Computed values

Compound & Case & Functional & Remark & Result \\
\hline
GaAsSb (Sb fraction 0.5)/InAlAs (In fraction 0.8125) heterojunction on In$_{0.8125}$Al$_{0.1875}$As(001) & - & HSE06+SOC & - & electron barrier from the first layer into the second -0.287 eV; hole barrier from the first layer into the second 0.517 eV; calculated first layer's gap 0.486 eV; calculated second layer's gap 0.717 eV \\
Im-3m Nb(110) on Pn-3m SiC2N4(110) & - & r²SCAN+rVV10 with HSE06 band edges & this method failed a lab check: a barrier's change between two metals on one substrate & electron barrier 2.66 eV; hole barrier 2.91 eV \\
tetragonal MoO$_{2}$(100)/ZrNi$_{3}$(10$\bar{1}$1) & - & r²SCAN+rVV10 & - & work of separation 2.93 J/m²; shortest distance across 1.87 Å; contact potential 1.92 eV \\
amorphous Dy$_{0.9}$Si$_{0.1}$O$_{1.33}$N$_{0.15}$/4H-SiC gate stack & - & r2SCAN meta-GGA & a learned potential made the glass & insulator density 7.778 g/cm³; insulator's optical permittivity 3.939 \\
N-terminated MoN(11$\bar{2}$0)/CuZn(110) interface & - & r²SCAN+rVV10 & - & work of separation 1.12 J/m²; work of adhesion (at most twice the metal's surface energy) 1.12 J/m²; contact angle 108 degrees; spacing 1.09 Å \\
TiTc(100)/PtS(101) & - & r²SCAN+rVV10 & this method failed a lab check: work of separation & work of separation 3.50 J/m² \\
Sn substituting for Ge at the NiGe(010)/Ge(001) interface & 1.55×10¹⁴ per cm² & r2SCAN meta-GGA & the Fermi level reaches a band edge; an idealized interface; this method failed its lab check & electron barrier 0.33 eV; hole barrier 0.03 eV \\
LaRh$_{2}$/InGaP$_{2}$(001) contact & - & r²SCAN with HSE06 band edges & this method failed its lab check & electron barrier 0.72 eV; hole barrier 1.01 eV \\
LiF(110)/W(110) interface & - & r²SCAN+rVV10 with HSE06 band edges & - & electron barrier 5.20 eV \\
Ba0.5Sr0.5TiO3/BiAl0.75Y0.25O3 interface, coherently strained to (001)-oriented KTaO3 & - & a dielectric-dependent hybrid+SOC & - & hole barrier from the first layer into the second -0.366 eV; calculated first layer's gap 3.223 eV; calculated second layer's gap 3.498 eV \\
amorphous La0.6Al0.4O1.5 on 4H-SiC & - & r²SCAN with hybrid band edges & a learned potential made the glass & hole barrier 2.247 eV \\
crystalline TaWN$_{2}$ gate on amorphous ZrO$_{2}$, with 4.5 interfacial O atoms per nm² & - & r2SCAN meta-GGA & a learned potential made the glass & work function of the parted electrode 5.951 eV \\
VSi$_{2}$/Si(110) contact, with segregated As & - & r²SCAN with HSE06 band edges & this method failed its lab check & electron barrier 0.48 eV; hole barrier 0.64 eV \\
Nb$_{2}$O$_{5}$(100)/Zn(0001) interface & - & r²SCAN+rVV10 with HSE06 band edges & - & electron barrier 0.35 eV \\
La$_{4}$Rh$_{3}$/Ge(100) contact & - & r2SCAN meta-GGA & - & interface energy -0.49 J/m² \\
GeSb$_{2}$Te$_{4}$(0001) on a CaZnF$_{4}$(001) substrate & - & r²SCAN+rVV10 with HSE06 band edges & - & valence offset (film less substrate) 5.63 eV \\